First-principles data

Ni$_{3}$PdCu [No. 63] by DFT-PBEsol => average distance from Ni to its 12 nearest neighbors 2.530 Å
Fe2Co5Ni4Pd [C2/m] by DFT-PBEsol => average distance from Ni to its 12 nearest neighbors 2.477 Å, average distance from Pd to its 12 nearest neighbors 2.551 Å